DFT results

formula	symmetry	system	method	lattice thermal conductivity along c at 300 K by the Boltzmann equation in r2SCAN [W/(m K)]
wurtzite-stannite CdCu₂SiSe₄	-	temperature: 300	r²SCAN+rVV10	3.18
MgHo₂Te₄	Fd3̄m, #227	temperature: 300	r²SCAN	3.30